First-principles data

When Mg_Zn-V_O in wurtzite ZnO (total spin moment of 1 μB in the +1 charge state and 0 μB in the 0 charge state) is calculated with DD-r2SCAN (remark: one charge is never the lowest (negative U); the pair isn't bound at some charges), the configuration coordinate displacement ΔQ for the +1/0 transition is 5.59 amu^½ Å and the largest single-atom relaxation between charge states +1 and 0 is 0.51 Å.